Within DFT-PBEsol, PbHgEu in P6₃mc is found to have a max. atomic spin moment m_s of 6.877 μB.
Within DFT (r2SCAN), a neutral nickel vacancy defect in nickel cyanamide in Cmcm (32-atom supercell) is found to have a max. atomic spin moment m_s of 1.447 μB.
Within DFT (r2SCAN), a rhenium substitutional on gallium in α-gallium sesquioxide in R3̄c (1 of 16 replaced) (remark: doubtful: differences from other cells or methods may come from unequal k-meshes, smearings or other settings) is found to have a max. atomic spin moment m_s of 1.274 μB.
Within DFT-PBEsol, copper(II) metasilicate in Pmma (remark: not the ground state) is found to have a max. atomic spin moment m_s of 0.695 μB.
A (101̄1) slab of U₂PN₂ in P3̄m1 (11.6 Å thick film) was studied in PBEsol+SOC (remark: doubtful), where its max. atomic spin moment m_s equals 1.454 μB and its maximum absolute m_orb over all atomic sites equals 1.769 μB.
Within DFT-PBEsol, a (001) slab of ErNaCl₄ in P2/c (6.8 Å thick film) is found to have a max. atomic spin moment m_s of 2.815 μB.
Within DFT (r2SCAN), a (110) slab of zircon-type CrLuO₄ (4.9 Å thick film) is found to have a max. atomic spin moment m_s of 0.817 μB.
Within r2SCAN+rVV10, MnCs₃O₃ in P1 is found to have a max. atomic spin moment m_s of 3.166 μB.